[DD-PBE0 on HSE06 geometries] silicon (Si), Fe_i-B_Si pair, charge +1, spin 2, about Cs symmetry, nucleus: Si with 4 Si at 2.36 to 2.42 Å and 1 Fe at 2.74 Å, 2.74 Å from the atom with the most spin: net unpaired spin inside the atomic Voronoi polyhedron = 0.031 electrons